Simulation summary

* YGaAl2N4 (space group P-42m, No. 111): hybrid DFT (HSE06) calculated band gap E_g 3.1 eV
* BaHfP2O8 (space group P-3m1), -0.75% biaxial strain in the (0001) plane: HSE06+BSE binding energy of the first direct exciton 1.059 eV, BSE refractive index at 589 nm 1.790